pair of neutral Al and K atoms in vacuum, lowest electronic state found, relative to the separate atoms; scalar-relativistic PBE0 (remark: not checked against measurements); energy relative to the separated atoms at R = 0.125 Å: 12265.0 eV; energy relative to the separated atoms at R = 0.15 Å: 8945.1 eV; energy relative to the separated atoms at R = 0.2 Å: 5159.9 eV; energy relative to the separated atoms at R = 0.25 Å: 3241.4 eV; energy relative to the separated atoms at R = 0.3 Å: 2196.0 eV; energy relative to the separated atoms at R = 0.35 Å: 1586.7 eV
pair of neutral Co and Br atoms in vacuum, lowest electronic state found, relative to the separate atoms; scalar-relativistic r2SCAN (remark: not checked against measurements); energy relative to the separated atoms at R = 0.25 Å: 9717.8 eV; energy relative to the separated atoms at R = 0.3 Å: 6406.7 eV; energy relative to the separated atoms at R = 0.35 Å: 4282.5 eV; energy relative to the separated atoms at R = 0.4 Å: 2915.4 eV; energy relative to the separated atoms at R = 0.45 Å: 2063.4 eV; energy relative to the separated atoms at R = 0.5 Å: 1510.6 eV
pair of neutral K and Sb atoms in vacuum, lowest electronic state found, relative to the separate atoms; scalar-relativistic Hartree-Fock (remark: not checked against measurements); energy relative to the separated atoms at R = 0.25 Å: 10051.3 eV; energy relative to the separated atoms at R = 0.3 Å: 6648.0 eV; energy relative to the separated atoms at R = 0.35 Å: 4488.4 eV; energy relative to the separated atoms at R = 0.4 Å: 3158.1 eV; energy relative to the separated atoms at R = 0.45 Å: 2300.1 eV; energy relative to the separated atoms at R = 0.5 Å: 1727.5 eV
pair of neutral As and I atoms in vacuum, lowest electronic state found, relative to the separate atoms; scalar-relativistic MP2 (remark: not checked against measurements); energy relative to the separated atoms at R = 2.4 Å: -2.143 eV
an isolated pair of neutral P and Ga atoms, lowest electronic state found, relative to the separate atoms; scalar-relativistic Hartree-Fock (remark: not checked against measurements); energy relative to the separated atoms at R = 1.1 Å: 45.94 eV; energy relative to the separated atoms at R = 1.2 Å: 30.96 eV; energy relative to the separated atoms at R = 1.3 Å: 20.82 eV; energy relative to the separated atoms at R = 1.4 Å: 13.83 eV; energy relative to the separated atoms at R = 1.5 Å: 9.033 eV; energy relative to the separated atoms at R = 1.6 Å: 5.810 eV
pair of neutral He and Cd atoms in vacuum, lowest electronic state found, relative to the separate atoms; scalar-relativistic LDA (remark: not checked against measurements); energy relative to the separated atoms at R = 0.3 Å: 846.3 eV; energy relative to the separated atoms at R = 0.35 Å: 584.1 eV; energy relative to the separated atoms at R = 0.4 Å: 411.4 eV; energy relative to the separated atoms at R = 0.45 Å: 296.3 eV; energy relative to the separated atoms at R = 0.5 Å: 218.2 eV; energy relative to the separated atoms at R = 0.6 Å: 126.0 eV
pair of neutral As and Bi atoms in vacuum, lowest electronic state found, relative to the separate atoms; scalar-relativistic Hartree-Fock (remark: not checked against measurements); energy relative to the separated atoms at R = 0.8 Å: 626.4 eV; energy relative to the separated atoms at R = 0.9 Å: 386.8 eV; energy relative to the separated atoms at R = 1 Å: 242.0 eV
pair of neutral Co and Os atoms in vacuum, lowest electronic state found, relative to the separate atoms; scalar-relativistic LDA (remark: not checked against measurements); energy relative to the separated atoms at R = 0.35 Å: 7328.2 eV; energy relative to the separated atoms at R = 0.4 Å: 4942.2 eV; energy relative to the separated atoms at R = 0.45 Å: 3447.3 eV; energy relative to the separated atoms at R = 0.5 Å: 2470.6 eV; energy relative to the separated atoms at R = 0.6 Å: 1321.0 eV; energy relative to the separated atoms at R = 0.7 Å: 713.0 eV